We ran PET-OMAD-S (machine-learned potential) on Cs2AgSnBr5Cl [I4mm] and found that its frequency of the lowest Γ-point optical mode (negative values denote imaginary frequencies) is 17.21 cm-1.
When Mo3 Pd2 [I4/mmm, #139] is calculated with PET-OMAD-S (machine-learned potential), the frequency of the lowest Γ-point optical mode (negative values denote imaginary frequencies) is 54.38 cm-1.
We ran DFT (PBEsol) on Mg1 Se2 Zn1 [Pmc21, #26] and found that its frequency of the lowest Γ-point optical mode (negative values denote imaginary frequencies) is 48.65 cm-1, its orientationally averaged electronic relative permittivity ε_r,∞ is 5.859 and its isotropically averaged refractive index n(λ → ∞) is 2.421.
When Mo1 Si2 W2 [P4/mbm, #127] is calculated with DFT (PBEsol), the frequency of the lowest Γ-point optical mode (negative values denote imaginary frequencies) is 59.98 cm-1.
When Ca4 Hf3 O10 [I4/mmm, #139] is calculated with MACE-MPA-0 (machine-learned potential), the frequency of the lowest Γ-point optical mode (negative values denote imaginary frequencies) is -148.4 cm-1.
When C10H10Cl4N2Pt [C2/m, #12] is calculated with r2SCAN+D3(BJ), the frequency of the lowest Γ-point optical mode (negative values denote imaginary frequencies) is 46.71 cm-1.
We ran DFT (r2SCAN) on Ag2 Ga1 In1 Te4 [I-42m, #121] and found that its frequency of the lowest Γ-point optical mode (negative values denote imaginary frequencies) is 31.44 cm-1.
We ran EAM (force field) on Co1 Fe1 Ni5 [Imm2, #44] and found that its frequency of the lowest Γ-point optical mode (negative values denote imaginary frequencies) is 71.46 cm-1.
When InSn3 [I-42d] is calculated with DFT (PBEsol), the frequency of the lowest Γ-point optical mode (negative values denote imaginary frequencies) is 19.82 cm-1.
We ran PET-OMat-S+D3(BJ) (machine-learned potential) on In7GaP5As3 [P3m1] and found that its frequency of the lowest Γ-point optical mode (negative values denote imaginary frequencies) is 24.52 cm-1.
We ran DFT (PBEsol) on Ba2 Cu3 Ni1 Si2 [P3m1, #156] and found that its frequency of the lowest Γ-point optical mode (negative values denote imaginary frequencies) is 38.71 cm-1.
When ScGaF6 [R-3] is calculated with DFT (PBEsol), the frequency of the lowest Γ-point optical mode (negative values denote imaginary frequencies) is 76.49 cm-1, the orientationally averaged electronic relative permittivity ε_r,∞ is 2.276, the isotropically averaged refractive index n(λ → ∞) is 1.509 and the linear birefringence (e-ray index minus o-ray index) is 0.006.
When C4H8N2Se4 [C2/m, #12] is calculated with rVV10, the frequency of the lowest Γ-point optical mode (negative values denote imaginary frequencies) is 28.76 cm-1.
We ran PET-OMat-S (machine-learned potential) on Pd1 S1 Si1 [Pca21, #29] and found that its frequency of the lowest Γ-point optical mode (negative values denote imaginary frequencies) is 119.0 cm-1.
When Mg3 S1 Se2 Te1 Zn1 [Amm2, #38] is calculated with DFT (r2SCAN), the frequency of the lowest Γ-point optical mode (negative values denote imaginary frequencies) is 47.91 cm-1.
When Br1 I1 Rb1 [Cm, #8] is calculated with DFT (r2SCAN), the frequency of the lowest Γ-point optical mode (negative values denote imaginary frequencies) is 11.80 cm-1, the orientationally averaged electronic relative permittivity ε_r,∞ is 4.026 and the isotropically averaged refractive index n(λ → ∞) is 2.007.